- amorphous InGaZnO₄ quenched at 270 K/ps, Ga atom (bonded to 4 O at 1.82 to 1.90 Å), no defects, quench #3: r²SCAN (remark: such values missed their lab check; a learned potential made the glass; the sign means little, as η is near 1) ⁷¹Ga NMR quadrupolar coupling parameter C_Q 11.9 MHz, quadrupolar asymmetry parameter ηQ 0.99